Simulation summary

H-covered Ge(001)-2×1, reaction Si2H6(g) + H* → SiH3* + SiH4(g) (exchange with a surface group; the two bonds swap partners) at a surface Ge atom, 2.56 nm² cell by rev-vdW-DF2//r²SCAN+rVV10 (remark: not checked against measurements) → Ea (relative to the adsorbed state) 2.01 eV, transition-state energy relative to the separated reactants 1.67 eV, barrier for the back reaction of the adsorbed products 2.28 eV, overall kinetic barrier for reaction and desorption (largest cumulative climb between any state and a later one) 2.01 eV
methylated a-SiO2 representing SiOCH, with surface densities of 2.8 nm⁻² for Si-CH3 and 1.4 nm⁻² for OH, reaction O-H* + SiH3Me → O-SiH2Me* + H2 (SiH3Me = methylsilane), simulation cell cross-section 1.45 nm² by r²SCAN+rVV10 (remark: this method missed its lab check on barriers; one patch of a glass that a learned potential made; the slab may have a lower form) → activation energy Ea referenced to the adsorbed state 1.60 eV, transition-state energy relative to the separated reactants 1.20 eV
TiN(111) capped by 1 ML O in the next-layer N positions, with one in three O bearing H, reaction O-H* + MoF6 → O-MoF5* + HF, simulation cell cross-section 0.93 nm² by optB88-vdW//r²SCAN+rVV10 (remark: r2SCAN+rVV10 missed its lab check on barriers; includes a rearrangement of the surface) → activation energy Ea referenced to the adsorbed state 1.20 eV
HfAl2O5 with an amorphous structure, reaction Al-O + H2O → Al-OH + H-O of one molecule with one Al-O bond, one representative site: d(Al–O) = 1.75 Å, attacked Al neighbors 4 O, leaving O neighbors 1 Al + 2 Hf, ∠Al–O–X = 96°, 126° from this bond by r²SCAN on r²SCAN+rVV10 geometries (remark: barely checked against measurements; a learned potential made the glass; other bonds change too; probably about 0.2 eV too low, to judge by coupled cluster on molecules; the search is unsure in glasses with a metal; the attacked bond doesn't fully break) → activation energy relative to the molecule's lowest-energy state next to the bond 0.84 eV
bare (001) face of TiSi2 in the C54 structure (Strukturbericht notation), reaction MoCl5 → MoCl4* + Cl* at a full inhibitor layer of acetylacetone (enol) (bound by Hacac → C5H7O2* + H*; 2.6 per nm²), simulation cell cross-section 1.57 nm² by rev-vdW-DF2//r²SCAN+rVV10 (remark: not checked against measurements; an unconfirmed saddle; its electronic state is in doubt; the adsorbed precursor is ionized, so this holds only at about one per cell; the inhibitors move aside, over an unknown barrier; the slab has a lower form) → activation energy Ea referenced to the adsorbed state -0.10 eV
pristine Rh(111), reaction BuSH → SBu* + H* (by S-H scission; BuSH = butanethiol), simulation cell cross-section 0.99 nm² by RPBE//r²SCAN+rVV10 (remark: r2SCAN+rVV10 missed its lab check on barriers; its electronic state is in doubt; r2SCAN+rVV10's magnetism here may be an artefact) → activation energy Ea referenced to the adsorbed state 0.29 eV, transition-state energy relative to the separated reactants -0.02 eV
Cu2O(100) with 5.6 bridging OH per nm² (a model of copper's native oxide), reaction O-H* + Si(nPr)(OMe)3 → O-Si(nPr)(OMe)2* + MeOH (Si(nPr)(OMe)3 = trimethoxy(propyl)silane), 1.43 nm² cell by rev-vdW-DF2//r²SCAN+rVV10 (remark: r2SCAN+rVV10 missed its lab check on barriers) → activation energy Ea referenced to the adsorbed state 1.05 eV, transition-state energy relative to the separated reactants 0.13 eV
amorphous InGaZnO4 with 6.9×10¹⁴ OH/cm², reaction O-Hf(NMe2)3* + H2O → O-Hf(NMe2)2(OH)* + HNMe2 (co-reactant's ligand exchange; following O-H* + Hf(NMe2)4 → O-Hf(NMe2)3* + HNMe2; the grafted Hf is bonded to one O and one OH of the surface), periodic surface cell, 1.16 nm² by r²SCAN+rVV10 (remark: this method missed its lab check on barriers; a barrierless path may exist; a higher saddle may lie on the way; one patch of a glass that a learned potential made; other bonds change too; the saddle covers only a later part of the step) → activation barrier relative to the start of the reaction pathway 0.02 eV, transition-state energy relative to the separated reactants -1.18 eV, barrier for the back reaction of the adsorbed products 0.66 eV, overall kinetic barrier for reaction and desorption (largest cumulative climb between any state and a later one) 0.90 eV